{"formula": "N(CH₃)₂-precovered Mo(110) (2.7 N(CH₃)₂ per nm²) with adsorbed H₂", "case": "1.12 nm² cell", "xc": "RPBE//rev-vdW-DF2", "remark": "the same calculation in rev-vdW-DF2 missed its lab check on clean surfaces; an adsorbed state may be short-lived; it may split as it lands", "shift in adsorption energy vs. the clean surface (positive if weaker) [eV]": 0.03}
{"formula": "SiH3SiH2 adsorbed on Ru(0001) precovered with 2.5 acac per nm²", "case": "1.59 nm² cell, acac: acetylacetonate", "xc": "r²SCAN+rVV10//rev-vdW-DF2", "remark": "the same calculation in rev-vdW-DF2 missed its lab check on clean surfaces; an adsorbate has partly split; an adsorbed state may be short-lived; the clean surface's cell may differ in width", "shift in adsorption energy vs. the clean surface (positive if weaker) [eV]": 1.17}